Computed values

Cs2PbGeI6 (Fm-3m), biaxially strained by +1% in the (001) plane
functional: PBEsol
mean electron mass: 0.12 electron masses